{"compound": "InGaSe2", "space_group": "Pmma", "system": "2D slab, 1 layer thick", "method": "HSE06+D3", "EA [eV]": 3.85}
{"compound": "Cr3Rh4", "space_group": "I4/mmm", "system": "(100) surface, 3.9 Å film", "method": "r²SCAN+rVV10", "work function φ [eV]": 4.42}
{"compound": "Sn2OF5", "space_group": "C2/m", "system": "sulfur on the oxygen site (S_O), sublattice concentration 1/4", "method": "SevenNet-l3i5 (machine-learned potential)", "substitution energy [eV]": 2.98}
{"compound": "U3H2O10", "space_group": "P-1", "system": "P substituting for O (site 5 of 5), 1 in 20", "method": "DFT (PBEsol)", "M_tot per cell [μ_B]": 1, "maximum local spin moment [μ_B]": 0.426}
{"compound": "Ca2Pd6Sb", "space_group": "C2/m", "system": "(100) surface plane, film thickness 14.2 Å", "method": "PET-MAD-S 1.6 (machine-learned potential)", "surface formation energy [J/m^2]": 1.19}
{"compound": "Hf2IrAl3", "space_group": "P63/mmc", "method": "HSE06 hybrid DFT", "DOS near EF (about ±0.4 eV) [states/eV per atom]": 0.603}
{"compound": "Ti6C3S2", "space_group": "C2/m", "method": "HSE06 hybrid DFT", "DOS near EF (about ±0.4 eV) [states/eV per atom]": 0.361}
{"compound": "FrPbSb", "space_group": "C2/m", "method": "r2SCAN meta-GGA", "cell volume per atom [A^3/atom]": 44.9}